At the r²SCAN level, the (103) surface plane of Zn2V3 in I4/mmm, no. 139 (V-terminated, with Zn, V and Zn beneath) shows a mean of the two principal surface stresses (tension positive) of 1.1 N/m.
According to HSE06, the (10-14) surface plane of ordered Mg0.5Cd0.5Te0.5Se0.5 in R3m, no. 160 (Mg-terminated, with Se beneath, from the bulk band edges) has an electron affinity of 3.67 eV.
At the r²SCAN with HSE06 band edges level, an arsenic-on-aluminum antisite in ordered AlSb0.125As0.875 in F-43m, no. 216 (16e site at (0.13, 0.13, 0.13), most favorable growth conditions for the defect) shows a formation energy (EF = Eg/2) of 2.40 eV.
At the r²SCAN level, the (11-1) surface plane of NbLuO4 in P2/c, no. 13 (O-terminated, with 2 O beneath, from the bulk band edges) shows an electron affinity of 3.67 eV.
At the r²SCAN+U level, the (001) surface plane of WInO4 in P21/c, no. 14 (O-terminated, with O and InW beneath) shows a local magnetic moment of the topmost W atoms of 0.34 Bohr magnetons.
At the r²SCAN level, a dilute Cu impurity in InAuYb in P-62m, no. 189 (remark: it replaces Au; with a chemical potential of -1.16 eV for the replaced atom) shows a solution energy relative to the elemental solute of -0.29 eV.
According to r²SCAN+rVV10, a random solid solution of PbxMg1−xSe (x = 0.378) in Fm-3m, no. 225 has an average Pb–Se bond length of 3.00 Å and an average Mg–Se bond length of 2.81 Å.
At the HSE06 level, an oxygen vacancy defect in ordered PbZr0.5Ti0.5O3 in P4mm, no. 99 (Wyckoff 1b, (x, y, z) = (0.5, 0.5, 0.41)) (remark: further charges may be stable) shows a (+2/+1) level relative to the valence band maximum of 3.01 eV, a (+2/+1) level's depth below the conduction band minimum of 0.00 eV, a (+1/0) level relative to the valence band maximum of 3.01 eV and a (+1/0) level's depth below the conduction band minimum of 0.00 eV.